Simulation summary

r²SCAN+rVV10 gives the reaction Mg-O + H2O → Mg-OH + H-O of one molecule with one Mg-O bond in glassy MgSiO$_{3}$ (at one 2.35 Å bond picked as typical, with the attacked Mg bonded to 6 O, and the leaving O to 1 Si and 3 Mg at angles of 79°, 113° and 126° to the bond, before the molecule comes) (remark: a learned potential made the glass) a Bader effective charge of the Mg being attacked of 1.70 e and a net atomic charge of the leaving O from Bader analysis of -1.65 e. r²SCAN+rVV10 gives the reaction Mg-O + H2O → Mg-OH + H-O of one molecule with one Mg-O bond in glassy MgAl$_{2}$O$_{4}$ (at one 2.05 Å bond picked as typical, with the attacked Mg bonded to 5 O, and the leaving O to 3 Al and 1 Mg at angles of 96°, 111° and 114° to the bond, with the molecule beside it, before it reacts) (remark: a learned potential made the glass; other bonds change too) a Bader effective charge of the Mg being attacked of 1.68 e, a net atomic charge of the leaving O from Bader analysis of -1.61 e, a Bader charge q of the O from the incoming molecule of -1.43 e and a Bader effective charge of the H atom that undergoes transfer of 0.64 e.